LiMnIn4S8 (Cm) was studied in r2SCAN, where its formation energy per atom equals -0.88 eV/atom.
Within r2SCAN, orthorhombic Rb2Ni3Se4 (No. 70) is found to have a formation energy per atom of -0.76 eV/atom.